Computed values

r2SCAN run on CdPbSnTe3 [P3m1], +2.4% biaxial strain in the (0001) plane finished: out-of-plane strain ε_⊥ for the (0001) orientation = -2.580 %
PBEsol run on AgCuPdS4 [Imma] (remark: doubtful: two programs disagree under PBEsol) finished: formation energy = -0.15 eV atom⁻¹
MACE-MPA-0 (machine-learned potential) run on dinickel germanide (Ni2Ge) [P4/nmm], -2% biaxial strain in the (001) plane finished: volume per atom = 12.2 Å^3/atom
WC run on MoRb4S4 [P-43m] (remark: doubtful: the gap is so narrow that the bands may be inverted) finished: m_e* = 0.96 m₀